First-principles data

| compound | symmetry | system | method | near-Fermi-level density of states (DOS, window half-width ≈ 0.4 eV) [states/eV per atom] |
|---|---|---|---|---|
| ordered MoSi0.5Ge1.5 | Cm | Vac(Mo)⁰ defect (next to 8 Ge and 2 Si), 36 atoms per supercell | HSE12s | 0.121 |